Q: What does r²SCAN+rVV10 give for the TMGa precursor adsorbed on a bare (10$\bar{1}$0)-oriented GaN substrate (molecular adsorption, coverage 1.01 nm⁻²) (remark: at best metastable, as a reacted form is lower in r2SCAN+rVV10)?
A: The shortest bond from adsorbate Ga to surface N is 2.09 Å and the largest change in Ga-C bond length on adsorption is 0.067 Å.